near-interface Ga vacancy in a pseudomorphic Al0.5Ga0.5N/GaN(0001) heterostructure, 6.0 Å into the Al0.5Ga0.5N from interface 2, the N face, (000-1), of GaN against Al0.5Ga0.5N, at a site bonded to 4 N, Fermi level at the VBM of GaN, against α-Ga; HISS (remark: one site in one model; a broken-symmetry spin state; a hybrid's energy for a metal is a doubtful reference; not checked against measurements); formation energy (charge +1): 6.90 eV
free-standing 2H-WS2 monolayer containing Y_W beside V_S; HSE06 (remark: a lower bound, as the guest's own compounds aren't counted; not checked against measurements); formation energy when neutral (W-rich, with Y from hcp Y): 2.11 eV; formation energy when neutral (S-rich, with Y from hcp Y): 0.74 eV
clean molybdenum (110) surface, reaction MoOCl4 → MoOCl3* + Cl* at a full inhibitor layer of (dimethylamino)trimethylsilane (bound by SiMe3(NMe2) → SiC5H14N* + ½ H2; 2.0 per nm²), lateral cell area 1.54 nm², under 10 Pa of gas; transition-state theory on r2SCAN+rVV10 (remark: not checked against measurements; an upper limit; the inhibitors move aside, over an unknown barrier; with estimated vibrations); log10 of the net rate per site in s⁻¹, ignoring competing reactions (250 °C): 4.2; log10 of the net rate per site in s⁻¹, ignoring competing reactions (400 °C): 4.1; log10 of the net rate per site in s⁻¹, ignoring competing reactions (550 °C): 4.1
amorphous Si3N4 with surface densities of 4.3 NH2 and 4.3 NH per nm², reaction N-H* + HfCl4 → N-HfCl3* + HCl at a full inhibitor layer of pivalic acid (bound by tBuCOOH + NH2* → C5H9O2* + NH3; 3.4 per nm²), lateral cell area 1.16 nm², under 10 Pa of gas; transition-state theory on rev-vdW-DF2//r2SCAN+rVV10 (remark: not checked against measurements; from a constrained structure, not a true saddle; its edge-sharing tetrahedra may be unusually reactive; one patch of a glass that a learned potential made; the slab has a lower form; with estimated vibrations); Arrhenius activation energy of the reaction from the adsorbed state (250 °C): 3.71 eV; log10 of the rate constant of the reaction from the adsorbed state in s⁻¹ (250 °C): -24.9; log10 of the reaction probability per collision (250 °C): -39.3
CH2CHCHC(a) → CHCHCHC(a) + H(a) on the Si-terminated (10-12) face of NbSi2; harmonic transition-state theory on r2SCAN+rVV10//rev-vdW-DF2 (remark: the same calculation in rev-vdW-DF2 missed its lab check on barriers); log10 of the forward rate constant in s⁻¹ (200 °C): 6.2; log10 of the forward rate constant in s⁻¹ (300 °C): 7.4; log10 of the forward rate constant in s⁻¹ (400 °C): 8.3; log10 of the backward rate constant in s⁻¹ (300 °C, per site at unit coverages): 2.1
amorphous Ga-Zn oxide (Ga:Zn = 1:5), Ga atom (bonded to 4 O at 1.80 to 1.87 Å) (the lower in coupling of 2 such), defect-free, quenched sample 1; HSE06 on r2SCAN geometries (remark: such values missed their lab check; a learned potential made the glass); quadrupole coupling C_Q of ⁷¹Ga: 11.9 MHz
gas-phase ion-pair formation e⁻ + Nb(NMe2)4 → Nb(NMe2)3⁺ + NMe2⁻ + e⁻; PBE0-D3(BJ)//ωB97X-D3(BJ) (remark: not checked against measurements); thermochemical threshold energy at 0 K: 8.12 eV
amorphous InGaZnO4 (cooled at 270 K/ps), O atom (bonded to 1 In and 3 Zn; 2.84 Å from the defect) at an O vacancy holding one H (charge +1; as H on metal; the missing O was bonded to 1 In, 1 Ga and 2 Zn; nearest metals Zn at 1.6 Å, In at 2.2 Å, Zn at 2.6 Å, Ga at 3.1 Å and In at 3.4 Å); r2SCAN (remark: not checked against measurements; a learned potential made the glass; includes a lasting rearrangement of the glass; without the cell's charged background, about 0.2 eV higher per unit of positive charge; with the core hole its sign may differ); initial-state O 1s binding-energy shift (relative to its element's mean in the defect-free film): 0.19 eV; initial-state O 1s binding-energy shift (relative to the same atom without the defect): 0.24 eV